Compound & Symmetry & System & Functional & Remark & Result & measured \\
\hline
cubic BAs & F-43m & C on As's site next to a vacancy of B & HSE06 & - & magnetic moment (q = 0) 2 μB; magnetic moment (q = -2) 2 μB; magnetic moment (q = -3) 1 μB & - \\
barium monoferrite (BaFe2S4) & I4/m & (100) surface, ending in S over S and BaFe2 & r2SCAN & - & Δz of surface S (positive away from the slab center) 0.05 angstrom & - \\
monoclinic As1 Li1 Se2 & Cc, No. 9 & interstitial lithium (Li_i) & HSE06 & - & (+1/0) CTL above the VBM 1.26 eV; (+1/0) CTL below the CBM 0.02 eV & - \\
CaGa2O4 & P21/c & Mg on Ga's site, site 4e at 0.24 0.06 0.37, in the growth that favours it most & r2SCAN with HSE06 band edges & - & defect formation energy with E_F halfway between the VBM and CBM 1.51 eV & - \\
monoclinic Ba2 Ge1 P2 & P21/c, No. 14 & germanium vacancy (VGe) & r2SCAN+rVV10 with HSE06 band edges & - & no-phonon line energy for electron trapping by the defect in charge state +2 0.47 eV; relaxation energy for electron capture in charge state +2 0.32 eV & - \\
monoclinic Ga1 Na3 S3 & P21/c, No. 14 & (10-2)-oriented surface, terminated by Na over Na and 2 S & r2SCAN & - & specific surface energy 0.38 J/m² & - \\
tetragonal Nd1 P2 Ru2 & I4/mmm, No. 139 & (001)-oriented surface, terminated by P over 2 Ru and, on the other side, terminated by Nd over P & r2SCAN & - & mean surface energy γ 1.11 J/m²; average isotropic surface stress (positive = tensile) -0.1 N/m & - \\
monoclinic Br1 H1 K2 O1 & P21/m, No. 11 & (001)-oriented surface, terminated by K over Br, from the bulk band edges & HSE06 & - & IP 5.50 eV & - \\
SrSnTeO6 & P312 & F on O's site & r2SCAN with HSE06 band edges & - & emission linewidth at 300 K for hole capture by the 0 charge state 0.81 eV & - \\
triclinic MgMoO4·H2O & P-1, No. 2 & nitrogen dopant on an oxygen site (NO), 2i site, fractional coordinates 0.41, 0.03, 0.22, growth regime where this defect forms most readily & r2SCAN with HSE06 band edges & - & defect formation energy with E_F halfway between the VBM and CBM 3.50 eV & - \\
pyrite-type SnO2 & Pa-3 & Al on Sn's site, in the growth that favours it most & r2SCAN with HSE06 band edges & further charges may be stable & defect formation energy with E_F halfway between the VBM and CBM 2.31 eV & - \\
hexagonal YGaO3 & P63cm, No. 185 & (21-30)-oriented surface, terminated by Ga0.5O (out of YGaO3) over half a plane of O, YGa0.5O (out of YGaO), half a plane of O and YGaO3, from the bulk band edges & r2SCAN & - & CBM depth below vacuum 2.55 eV & - \\
delta-BiB3O6 & - & B–Bi antisite pair, charge: 0 & r2SCAN & ends as another defect, in which an exchanged atom lies far from the site that it was given & formation energy of a pair of neighbouring anti-site defects 7.08 eV & - \\
hexagonal Ag1 Ir2 Mg3 Y3 & P-62m, No. 189 & (10-10)-oriented surface, terminated by YMgAg over Mg & r2SCAN & - & work function φ 3.47 eV & - \\
Sb2O3 & Pccn & Eu on Sb's site & r2SCAN with HSE06 band edges & further charges may be stable & (0/-1) CTL above the VBM 1.52 eV; (0/-1) CTL below the CBM 1.68 eV & - \\
orthorhombic Al2 Ga1 Y6 & Immm, No. 71 & (110)-oriented surface, terminated by half a plane of Ga over Y & r2SCAN & - & mean in-plane tensile surface stress 0.2 N/m & - \\
monoclinic Cu2 Hg1 In2 S5 & Cm, No. 8 & indium-on-copper antisite (InCu), at (0, 0, 0) on Wyckoff site 2a, growth optimized to form this defect & r2SCAN with HSE06 band edges & further charges may be stable & ΔE_f(q = +2) with the Fermi energy at the VBM -0.28 eV; ΔE_f(q = +1) with the Fermi energy at the VBM 0.45 eV; ΔE_f(q = 0) with the Fermi energy at the VBM 1.18 eV & - \\
hexagonal Co1 Na6 S4 & P63mc, No. 186 & (10-10)-oriented surface, terminated by Na over 2 Na, from the bulk band edges & r2SCAN & - & CBM depth below vacuum 1.37 eV & - \\
double perovskite Ca2CoTeO6 & - & (001)-oriented surface, terminated by Ca2O2 over 2 O, from the bulk band edges & r2SCAN+U & - & CBM depth below vacuum 1.57 eV & - \\
schafarzikite-type MnSb2O4 & - & (210)-oriented surface, terminated by half a plane of Mn over SbO2 & r2SCAN+U & - & specific surface energy 0.51 J/m² & - \\
Nb3Al2C & P4132 & dilute Cu solute & r2SCAN & it replaces Al; with a chemical potential of -0.69 eV for the replaced atom & heat of solution ΔH_sol from the pure element -0.22 eV & - \\
cubic Hf3 O8 Si1 & P-43m, No. 215 & (111)-oriented surface, terminated by 3 O over O and Hf3Si, from the bulk band edges & HSE06 & - & IP 9.10 eV & - \\
SmTiO3 & Pnma & (001) surface, ending in 2 O over O & r2SCAN+U & - & specific surface energy 1.52 J/m² & - \\
tetragonal Bi2 La1 Li1 & P4/nmm, No. 129 & (102)-oriented surface, terminated by LiLaBi over Bi & r2SCAN+rVV10 & - & mean in-plane tensile surface stress 0.4 N/m & - \\
CuAu-I ordered In0.5Ga0.5As & P-4m2, No. 115 & arsenic–gallium divacancy (VAs–VGa), alloy in an ordered configuration & r2SCAN & - & metastable (0/-1) CTL above the VBM 0.17 eV; metastable (-1/-2) CTL above the VBM 0.21 eV & - \\
monoclinic Pt1 Se7 Ta2 & C2/m, No. 12 & (401)-oriented surface, terminated by half a plane of Se over half a plane of Se, Se, half a plane of Se, half a plane of Se and Ta4Pt2 & r2SCAN+rVV10 & - & mean in-plane tensile surface stress 0.1 N/m & - \\
monoclinic Cr1 Mg5 S6 & C2/m, No. 12 & (131)-oriented surface, terminated by Cr1 Mg5 S6 over Cr1 Mg5 S6 & r2SCAN & - & specific surface energy 0.44 J/m² & - \\
hexagonal C & P63/mmc, No. 194 & - & r2SCAN+rVV10 & - & monolayer strain on release from the crystal 0.0 %; basal spacing of the crystal 3.41 angstrom; min. interlayer contact length 3.34 angstrom & - \\
BaSrO (49.2% Ba) & Fm-3m, No. 225 & randomly mixed alloy & HSE06 & - & calculated band gap 3.84 eV & - \\
SiO2 & C2/m & (130) surface, ending in O over Si, from the bulk band edges & HSE06 & - & CBM depth below vacuum 1.92 eV & SiO2 (amorphous): electron affinity 0.9 eV (300 K, approximate) \\
orthorhombic Nb1 O7 Pr3 & Cmcm, No. 63 & (101)-oriented surface, terminated by half a plane of O over O and O & r2SCAN & 4f levels left out & occupied surface-state energy relative to the VBM 0.16 eV; mean in-plane tensile surface stress 0.8 N/m & - \\
rhombohedral As1 Cd1 In1 S1 & R3m, No. 160 & indium vacancy (VIn), in the growth environment that most promotes this defect & r2SCAN+rVV10 with HSE06 band edges & further charges may be stable & defect formation energy with E_F halfway between the VBM and CBM 2.23 eV & - \\